DFT results

With DFT-PBE, we obtain for TiWSn<sub>4</sub> [Fdd2, no. 43] (ε<sub>biax</sub> = +1.5% in the (001) plane) a density of states N(E) averaged over approximately E<sub>F</sub> ± 0.4 eV of 0.615 states/eV per atom, a strain energy of 5.767 meV/atom and a half-trace of the in-plane stress tensor (compression negative) of 2.687 GPa. Calculations on YInN2 [R-3m] with revTPSS yield an electron band mass of 0.16 m₀.